{"formula": "Na2HCl", "sg": "P4/mmm", "xc": "HSE06", "volume [Å³/atom]": 19.7}
{"formula": "Mn2PdAu3", "sg": "Cmmm", "xc": "MGGAC", "net moment [μB/atom]": 0.00}